| Formula | Method | Remark | hop frequency per pathway in the easiest direction at 25 °C [s⁻¹] | hop frequency per pathway in the easiest direction at 100 °C [s⁻¹] | hop frequency per pathway in the easiest direction at 250 °C [s⁻¹] | hop frequency per pathway in the easiest direction at 400 °C [s⁻¹] |
|---|---|---|---|---|---|---|
| a single Cu adatom on Cu(100) with a quarter monolayer of I | transition-state theory on PBEsol with r2SCAN+rVV10's prefactor | not checked against measurements; the added element's arrangement is assumed | 11000 | 570000 | 4.9e+07 | 5.8e+08 |
| isolated Co adatom on Ru(0001) under 3% biaxial tensile strain | transition-state theory on RPBE with r2SCAN+rVV10's prefactor | not checked against measurements | 3.4e+07 | 3.4e+08 | 4.7e+09 | 2e+10 |